| Formula | System | Functional | Remark | Log10 of the equilibrium fractional coverage by the intact molecule, ignoring reactions (250 °C) |
|---|---|---|---|---|
| amorphous SiO2 with 4.1 OH per nm² | bis(tert-butylimido)bis(dimethylamido)molybdenum adsorbed on a full inhibitor layer of acetic acid (bound by AcOH + OH* → C2H3O2* + H2O; 3.4 per nm²), less one molecule per cell,, 1.45 nm² cell, gas at 10 Pa | transition-state theory on HSE06-D3(BJ)//r2SCAN+rVV10 | not checked against measurements; one patch of a glass that a learned potential made; the slab has a lower form; with estimated vibrations | -6.8 |